crystal & symmetry & system & method & remark & vertical emission energy if radiative (electron capture at charge +6) [eV] & vertical photoionization energy (electron release from charge +5) [eV] \\
\hline
hexagonal lanthanum oxide & P-3m1 & O-site C, net spin 0 μB at charge +6 and 1 μB at charge +5, in a metastable form at charge +6 & HISS & one charge is never the lowest (negative U); an unsure charge correction; such values missed their lab check & 0.79 & 4.91 \\